Calculated properties

InSb2Se (Cm, #8) / r2SCAN+rVV10 / mean Bader basin volume (In): 23.2 Å³ / mean Bader basin volume (Sb): 30.3 Å³ / mean Bader basin volume (Se): 30.8 Å³
YPt2Zn9 (I4_1/amd, #141) / r²SCAN / mean Bader basin volume (Y): 17.0 Å³ / mean Bader basin volume (Pt): 21.6 Å³ / mean Bader basin volume (Zn): 14.1 Å³
Li5PuO6 (C2/m, #12) / r2SCAN+U / mean Bader basin volume (Li): 3.0 Å³ / mean Bader basin volume (Pu): 12.6 Å³ / mean Bader basin volume (O): 14.2 Å³
CaYO2(O2) (Cm) / r²SCAN / mean Bader basin volume (Ca): 12.1 Å³ / mean Bader basin volume (Y): 13.1 Å³ / mean Bader basin volume (O): 14.6 Å³
ZrCoNi2 (P4/mmm, #123) / r²SCAN / mean Bader basin volume (Zr): 12.0 Å³ / mean Bader basin volume (Co): 13.0 Å³ / mean Bader basin volume (Ni): 13.1 Å³
Pd3Cu2Al (Cmmm, #65) / r²SCAN / mean Bader basin volume (Pd): 17.5 Å³ / mean Bader basin volume (Cu): 11.1 Å³ / mean Bader basin volume (Al): 5.8 Å³
Sr2NbN3 (C2/c, #15) / r²SCAN / mean Bader basin volume (Sr): 18.4 Å³ / mean Bader basin volume (Nb): 12.1 Å³ / mean Bader basin volume (N): 19.1 Å³
KNaCaSn (F-43m, #216) / r²SCAN / mean Bader basin volume (K): 22.7 Å³ / mean Bader basin volume (Na): 11.2 Å³ / mean Bader basin volume (Ca): 18.5 Å³ / mean Bader basin volume (Sn): 70.0 Å³
PdGaO2 (R-3m, #166) / r²SCAN / mean Bader basin volume (Pd): 17.0 Å³ / mean Bader basin volume (Ga): 6.8 Å³ / mean Bader basin volume (O): 10.7 Å³
Y4AsS3 (Pm-3m, #221) / r²SCAN / mean Bader basin volume (Y): 15.4 Å³ / mean Bader basin volume (As): 31.7 Å³ / mean Bader basin volume (S): 27.7 Å³
YMg4Ag (P-62m, #189) / r²SCAN / mean Bader basin volume (Y): 21.2 Å³ / mean Bader basin volume (Mg): 16.9 Å³ / mean Bader basin volume (Ag): 46.6 Å³
Na8Cu5O10 (Cm, #8) / r²SCAN / mean Bader basin volume (Na): 8.8 Å³ / mean Bader basin volume (Cu): 13.7 Å³ / mean Bader basin volume (O): 16.1 Å³
U2Ta6O19 (Cmcm) / r2SCAN+U / mean Bader basin volume (U): 16.7 Å³ / mean Bader basin volume (Ta): 9.0 Å³ / mean Bader basin volume (O): 13.5 Å³
NaAgRhCl6 (P-31c, #163) / r²SCAN / mean Bader basin volume (Na): 8.6 Å³ / mean Bader basin volume (Ag): 18.8 Å³ / mean Bader basin volume (Rh): 13.0 Å³ / mean Bader basin volume (Cl): 27.2 Å³
Rh3Pt5 (P4/mmm, #123) / r²SCAN / mean Bader basin volume (Rh): 13.4 Å³ / mean Bader basin volume (Pt): 15.6 Å³
Sr3EuIrO6 (R-3c) / r²SCAN / mean Bader basin volume (Sr): 16.3 Å³ / mean Bader basin volume (Eu): 16.2 Å³ / mean Bader basin volume (Ir): 12.6 Å³ / mean Bader basin volume (O): 13.7 Å³
LiPuO2 (P2_1/c, #14) / r2SCAN+U / mean Bader basin volume (Li): 3.4 Å³ / mean Bader basin volume (Pu): 19.6 Å³ / mean Bader basin volume (O): 17.4 Å³
Ti4Mo (I4/m, #87) / r²SCAN / mean Bader basin volume (Ti): 14.7 Å³ / mean Bader basin volume (Mo): 25.3 Å³
Y4GeP3 (Pm-3m, #221) / r²SCAN / mean Bader basin volume (Y): 15.4 Å³ / mean Bader basin volume (Ge): 32.1 Å³ / mean Bader basin volume (P): 31.4 Å³
Hf2FePdBi2 (I-42d) / r²SCAN / mean Bader basin volume (Hf): 16.0 Å³ / mean Bader basin volume (Fe): 16.6 Å³ / mean Bader basin volume (Pd): 21.9 Å³ / mean Bader basin volume (Bi): 27.4 Å³
Cd4MnS5 (R3m, #160) / r2SCAN+rVV10 / mean Bader basin volume (Cd): 20.3 Å³ / mean Bader basin volume (Mn): 14.6 Å³ / mean Bader basin volume (S): 29.4 Å³
InTi4S8 (R-3m, #166) / r²SCAN / mean Bader basin volume (In): 21.4 Å³ / mean Bader basin volume (Ti): 8.9 Å³ / mean Bader basin volume (S): 27.2 Å³
SrScSb (P4/nmm, #129) / r2SCAN+rVV10 / mean Bader basin volume (Sr): 22.1 Å³ / mean Bader basin volume (Sc): 17.4 Å³ / mean Bader basin volume (Sb): 50.0 Å³
Nb5Mo4Pt (P4/mmm, #123) / r²SCAN / mean Bader basin volume (Nb): 14.7 Å³ / mean Bader basin volume (Mo): 18.2 Å³ / mean Bader basin volume (Pt): 21.1 Å³